Q: What does r²SCAN+rVV10 give for NpP2O6F2 in C2/m?
A: The formation enthalpy is -2.92 eV atom⁻¹.

Task: estimate the r2SCAN result for AgCdRhCl6 in P-31c.
Answer: average net Bader charge per Ag atom 0.69 e, average net Bader charge per Cd atom 1.22 e, average net Bader charge per Rh atom 1.02 e and average net Bader charge per Cl atom -0.49 e

Q: What does r2SCAN give for BaMgZn in P-62m (remark: metallic, and in good metals electrons carry most of the heat)?
A: The B/G ratio is 2.53, the longitudinal wave speed cL is 3.05 km s⁻¹, the shear sound velocity is 1.55 km s⁻¹, the average elastic wave velocity vm is 1.74 km s⁻¹, the TD is 165 K and the minimum lattice contribution to the thermal conductivity is 0.35 W/mK.

Q: What does r²SCAN+rVV10 give for Fr3LaBr6 in P42/m?
A: The average net Bader charge per Fr atom is 0.86 e, the average net Bader charge per La atom is 2.00 e and the average net Bader charge per Br atom is -0.76 e.

Task: estimate the r2SCAN result for LaPd2Sb in R-3m.
Answer: unscreened free-electron (Drude) plasma energy 4.49 eV, unscreened plasma energy (minimum over polarisation directions) 3.35 eV, lowest plasmon frequency 12.06 eV, −ε1/ε2 at 633 nm 0.28, fraction of incident sunlight absorbed by an opaque specimen 48 % and T_lum (film thickness 10 nm) 50 %

Q: What does r2SCAN give for LaPd2SnAs in P4/nmm?
A: The real part of the dielectric constant at a wavelength of 633 nm is -0.48 and the imaginary part of the relative permittivity at 633 nm is 14.

Task: estimate the r2SCAN result for Hf3Nb2In3 in Immm.
Answer: real part of the dielectric constant at a wavelength of 633 nm 3.3 and imaginary part of the relative permittivity at 633 nm 29

Task: estimate the r2SCAN result for Li2(BH4)(NH2) in R-3.
Answer: computed VBM–CBM gap 4.80 eV

Task: estimate the r²SCAN+rVV10 shifted to the HSE06 gap result for Ca2SnSe4 in Pnma.
Answer: computed absorption onset energy minus bandgap 0.05 eV, direct absorption onset at α = 10 μm⁻¹ 3.22 eV, coefficient of direct absorption for 589 nm light 0.00 per μm and theoretical maximum power conversion efficiency of a 0.5 μm thick solar cell from direct absorption 8.5 %

Q: What does r2SCAN give for BaPd2Sb2 in P4/nmm?
A: The principal EFG component Vzz at the Ba site is 1.26 ×10²¹ V/m², the asymmetry parameter η of the Ba EFG tensor is 0.00, the magnitude of the Ba quadrupole coupling constant is 7.17 MHz and the highest pure quadrupole resonance frequency of barium is 3.59 MHz.

Q: What does r2SCAN give for Nb2RhZn in Pmmm?
A: The volume-specific absorption cross-section σ_abs/V of a small sphere in H₂O (400–700 nm) is 13 μm²/μm³ and the volume-specific absorption cross-section σ_abs/V of a small sphere in H₂O (700–1350 nm) is 4.4 μm²/μm³.

Task: estimate the r2SCAN result for NbRh5Zn2 in I4/mmm.
Answer: average net Bader charge per Nb atom 1.52 e, average net Bader charge per Rh atom -0.46 e and average net Bader charge per Zn atom 0.39 e

Task: estimate the r2SCAN result for TmSnGe in Cmcm.
Answer: plasma frequency 5.53 eV, root mean square (RMS) electron velocity on the Fermi surface 8.37 ×10⁵ m/s, ρλ 14.5 ×10⁻¹⁶ Ω m², ωp,min 3.82 eV, maximum plasma energy ħω_p 6.82 eV and resistivity × MFP along the best axis 10.1 ×10⁻¹⁶ Ω m²

Task: estimate the r²SCAN+U result for CrAsO4 in I41md.
Answer: average net Bader charge per Cr atom 1.93 e, average net Bader charge per As atom 2.86 e and average net Bader charge per O atom -1.20 e

Q: What does HSE06 give for K2LiCaBr5 in Cmc21?
A: The computed VBM–CBM gap is 5.67 eV.

Q: What does r2SCAN give for HfZrZn in Fmmm?
A: The nearest-neighbour Zn–Zn distance is 2.43 Å, the distance between the nearest hafnium and zinc atoms is 2.90 Å and the distance between the nearest zirconium and zinc atoms is 2.92 Å.